| Formula | Symmetry | Theory | Formation energy per atom [eV per atom] |
|---|---|---|---|
| Ba2CaBiO6 | R-3 | r2SCAN+D3(BJ) | -2.3 |